Computed values

## non-crystalline HfO2 layer over a non-crystalline InGaZn4O7 underlayer, Ga atom (bonded to 4 O at 1.82 to 1.92 Å; 7.0 Å into the amorphous InGaZn4O7 from the interface) in a stack
HSE06 ΔSCF results
remark: atoms' shifts narrowly missed their lab check; one small model of the interface
core-level Ga 2p binding-energy shift (relative to the mean line inside the amorphous InGaZn4O7): -0.05 eV

## amorphous SiO2 surface with OH at an areal density of 4.1 nm⁻², Mo atom (bonded to O and 4 Cl, and to O of the surface) of intact adsorbed MoOCl4, adsorbate coverage of 0.69 per nm²
r²SCAN+rVV10 results
remark: one small patch, and a learned potential made the glass; the surface is metastable, as it has a lower form
bond length Mo-O: 1.65 Å
shortest bond length Mo-Cl: 2.27 Å
longest bond length Mo-Cl: 2.39 Å
bond length Mo-O (to the surface): 2.42 Å
height above the adsorbate-free surface's top heavy atom: 2.3 Å

## Hf0.5Zr0.5O2 on Si(001) with an interfacial SiO2 layer, Hf atom (bonded to 6 O at 1.97 to 2.38 Å; 3.5 Å into the amorphous Hf0.5Zr0.5O2 from the SiO2/Hf0.5Zr0.5O2 interface nearest the channel's lower face) in a stack
HSE06 results
remark: one small model of the interface
intrinsic-atomic-orbital (IAO) charge of Hf (ground state): 1.61 e

## cubic CeO2, substitutional tungsten impurity at the cerium site (W_Ce), Δμi = 0 for all elements, relative to the elemental phases
r²SCAN with HSE06 band edges results
remark: not checked against measurements
formation energy with Fermi level in mid gap: 3.34 eV
most stable charge with Fermi level in mid gap: 2 e

## clean NiAl(110), surface Al atom (bonded to 6 Ni and 4 Al, and to O of the adsorbate; 0.1 Å above the adsorbate-free surface's top heavy atom) beside intact adsorbed H2O2, adsorbate coverage of 1.08 per nm²
PBEsol ΔSCF on r²SCAN+rVV10 geometries results
remark: its lab check passed, but had no case like this; at best metastable, as a reacted form is lower
core-level Al 2p3/2 binding-energy shift (relative to the substrate's own line): 0.32 eV

## two-atom system of uncharged Si and Hf in free space, lowest electronic state obtained, classical binary collision, repulsive part of the potential only, energy in the centre-of-mass frame
scalar-relativistic CCSD(T) results
remark: not checked against measurements; less sure, as one determinant describes the pair poorly
momentum-transfer cross section (at 100 eV): 3.96 Å²
momentum-transfer cross section (at 300 eV): 2.41 Å²
momentum-transfer cross section (at 1000 eV): 1.23 Å²

## the aqueous oxidation of the Si-Ge bond of SiH2(GeH3)-GeH3 (a cluster model of SiGe) by H2O2, 3 further explicit waters, etchant at 1 mol/L, multistep oxidation
ωB97M-V/SMD//B3LYP-D4 results
remark: this method missed its lab check
Gibbs energy of the reactant complex relative to the separated reactants (25 °C): 30.6 kJ/mol
Gibbs energy of the intermediate relative to the separated reactants (adduct, 25 °C): 106.2 kJ/mol
Gibbs energy of the second transition state relative to the separated reactants (Ge-O forms, Si-Ge breaks, O-O breaks and H transfer, 25 °C): 129.0 kJ/mol
Gibbs energy of the product complex relative to the separated reactants (25 °C): -393.2 kJ/mol

## gaseous Se(OH)⁻, singlet, anion of: hydroxoselenium
ωB97X-D3(BJ) results
harmonic wavenumber (mode 1 of 3 in ascending order): 576 cm-1
harmonic wavenumber (mode 2 of 3 in ascending order): 1020 cm-1
harmonic wavenumber (mode 3 of 3 in ascending order): 3897 cm-1

## B at the Mo/TiN coincidence phase boundary, (110) plane of Mo against the N-terminated (111) plane of TiN, areal solute density 1/0.98 nm⁻², commensurate 14:13 surface cells, θ = 0.8°, ε(TiN) = 0.2%, -2.7%
RPBE results
remark: the same calculation in r2SCAN missed its lab check; an idealized interface, with no sites tried inside the TiN; the fracture surfaces are metastable
Rice-Wang change in the work of separation per solute atom (negative if embrittling) (solute on the Mo fracture surface): -1.00 eV

## reaction CN* → C* + N* on Al-terminated θ-CuAl2(001)
rev-vdW-DF2 results
remark: this method missed its lab check; the surface itself rearranges
activation barrier from the adsorbed reactant: 1.42 eV

## periclase (MgO), magnesium vacancy (V_Mg), charge +2, spin 2, about D4h symmetry, nucleus: O with 6 Mg at 2.08 to 2.14 Å, 2.94 Å from the atom with the most spin, mean of 8 alike
HSE06 results
remark: HSE06, which gave the structure, may spread the hole too far
principal ¹⁷O hyperfine value (smallest in size): 0.82 MHz
principal ¹⁷O hyperfine value (middle in size): 0.84 MHz
principal ¹⁷O hyperfine value (largest in size): -3.23 MHz
core-polarization part of the isotropic ¹⁷O hyperfine coupling: 1.08 MHz

## O vacancy close to the Si(001)/SiO2 interface, 1.3 Å into the amorphous SiO2 from interface 1, total charge +1, reaction: Si-H-Si → Si-Si + H on a nearby anion
r²SCAN + harmonic transition-state theory results
remark: one path at one site in one model; the products have a lower arrangement; only H's modes are counted; no tunnelling; not checked against measurements
kinetic isotope effect on the reverse rate, hydrogen over deuterium (at 125 °C): 4.2
kinetic isotope effect on the reverse rate, hydrogen over deuterium (at 400 °C): 2.5

## fluorinated β-Ga2O3(010), with 11.6 F per nm², ligand transfer F* + GeCl4 → Cl* + GeFCl3, which hands Cl to a top Ga atom (originally bonded to 3 F and 2 O), 1.37 nm² cell
transition-state theory on RPBE//r²SCAN+rVV10 results
remark: r2SCAN+rVV10 missed its lab check on barriers; the products lie above the transition state; the surface is metastable, as it has a lower form
log10 of the rate of crossing the barrier in s⁻¹ (from the gas at 1 Torr, per free site, 150 °C): -11.5
log10 of the rate of crossing the barrier in s⁻¹ (from the gas at 1 Torr, per free site, 250 °C): -9.3
log10 of the rate of crossing the barrier in s⁻¹ (from the gas at 1 Torr, per free site, 350 °C): -7.7

## amorphous In-Ga-Zn oxide (In:Ga:Zn = 4:1:1), O atom (neighbours Ga at 1.86 Å (which has 4 O), Zn at 2.12 Å (4 O), In at 2.16 Å (5 O), Zn at 2.18 Å (4 O); 2.54 Å from the defect) at an O vacancy (charge +2; the missing O was bonded to 1 In, 1 Ga and 2 Zn; nearest metals In at 2.3 Å, Zn at 2.4 Å, Zn at 2.5 Å, Ga at 3.1 Å and Zn at 3.2 Å)
LAK on r²SCAN geometries results
remark: such values missed their lab check; a learned potential made the glass; includes a lasting rearrangement of the glass; the sign means little, as η is near 1
quadrupole coupling C_Q of ¹⁷O: -2.70 MHz
field-gradient asymmetry η: 0.93

## hydroxylated monoclinic ZrO2(-111), with 4.5 bridging OH per nm², reaction Ru(tmm)(CO)3 → Ru(tmm)(CO)2* + CO (Ru(tmm)(CO)3 = tricarbonyl(trimethylenemethane)ruthenium) at a full inhibitor layer of butylphosphonic acid (bound by BuPO3H2 + OH* → PC4H10O3* + H2O; 4.5 per nm²), less one molecule per cell,, 1.33 nm² cell, gas at 10 Pa
transition-state theory on rev-vdW-DF2//r²SCAN+rVV10 results
remark: not checked against measurements; a surface atom is drawn up, over an unknown barrier; from a constrained structure, not a true saddle; the final products' energy is unknown; the reference layer relaxed to a lower form; with estimated vibrations
log10 of the net rate per site in s⁻¹, ignoring competing reactions (150 °C): -72.8
log10 of the net rate per site in s⁻¹, ignoring competing reactions (250 °C): -59.1
log10 of the net rate per site in s⁻¹, ignoring competing reactions (350 °C): -49.7

## the reaction CH2C* → CH2* + C* on Si/Ti-terminated C54-TiSi2(131) (axes a < b < c)
r²SCAN+rVV10//rev-vdW-DF2 results
remark: the same calculation in rev-vdW-DF2 missed its lab check
activation barrier from the adsorbed reactant: 1.71 eV